Bi₂NiO₆ in P4₂/mnm / r²SCAN+U+rVV10 / net spin moment 0.00 Bohr magnetons per atom
DyFeB in P4/nmm / r²SCAN+rVV10 (remark: 4f moments left out; the magnetic order is undecided) / net spin moment 0.55 Bohr magnetons per atom
BaAlF5 in P212121 / r2SCAN / net spin moment 0.00 Bohr magnetons per atom
Ni₃Sn₄ in C2/m / r²SCAN+rVV10 / net spin moment 0.00 Bohr magnetons per atom